Computed values

We ran DFT-PBEsol on DyCu₄In (F-43m) (remark: doubtful) and found that its D(E) averaged from about 0.2 eV below to about 0.2 eV above E_F is 1.575 states/eV per atom. When Y3Ag2Al (P4/mmm) is calculated with DFT-r2SCAN, the D(E) averaged from about 0.4 eV below to about 0.4 eV above E_F is 0.618 states/eV per atom. We ran PBEsol+DMFT on VRhGe (F-43m) and found that its maximum dynamically screened moment of a d shell in the paramagnetic state is 0.089 Bohr magnetons and its largest equal-time local magnetic moment of any d shell is 1.875 Bohr magnetons. We ran SevenNet-0 (machine-learned potential) on CoNi2Fe3 (C2/m) and found that its formation energy from the elements is 0.0 eV atom⁻¹.